Computed values

PBE gives SnSi3C4 (P-43m) (-1.6% uniaxial strain along [111]) a m<sub>e</sub>* of 0.56 m_e. LDA gives rhombohedral Se<sub>6</sub>Sn<sub>2</sub>Ti (R-3, #148) ((0001)-plane biaxial strain: -1%) a calculated bandgap of 0.0 eV.